Q: What does DFT (r2SCAN) give for Mg₃Zn₂S₅ [R3m, no. 160]?
A: The minimum optical phonon frequency ω_min at the Γ point (imaginary modes negative) is 48.21 cm⁻¹, the mean clamped-ion dielectric constant is 4.380, the mean long-wavelength refractive index is 2.093 and the double refraction (ne − no) is -0.038.

Task: estimate the PET-OMAD-S (machine-learned potential) result for V5Mo2 [I4/mmm] (at 5 GPa) (remark: without LO-TO splitting).
Answer: highest optical phonon frequency at Γ 295 cm⁻¹

Task: estimate the PBEsol+DMFT result for Co2AgAl [Fmmm].
Answer: maximum dynamically screened moment of a d shell in the paramagnetic state 1.058 Bohr magnetons, highest instantaneous on-site magnetic moment of the d electrons 1.630 Bohr magnetons and m*/m_band 3.509

Q: What does DFT (r2SCAN) give for rhombohedral potassium niobate (+2% biaxial strain in the (0001) plane, other dimensions held)?
A: The ⟨dNN⟩ is 2.062 Å, the shortest bond length from O to its first coordination sphere is 1.884 Å and the largest O–ligand distance in the first coordination shell is 2.207 Å.

Task: estimate the DFT-PBEsol result for Ga2Al3N5 [R3m] (-3.6% biaxial strain in the (0001) plane, other dimensions held).
Answer: strain energy 48.53 meV per atom and average in-plane normal stress (+ tensile, − compressive) -21.27 GPa

Q: What does rVV10 give for ZnGeO₃ (zinc metagermanate) [Pmma, no. 51]?
A: The minimum optical phonon frequency ω_min at the Γ point (imaginary modes negative) is -33.10 cm⁻¹.

Task: estimate the SevenNet-l3i5 (machine-learned potential) result for Nb3Te [Pm-3n].
Answer: enthalpy of formation -0.17 eV/atom

Task: estimate the hybrid DFT (HSE06) result for MgHgZn2S4 [R3m] (-1.2% biaxial strain in the (0001) plane).
Answer: volume 21.7 Å3/atom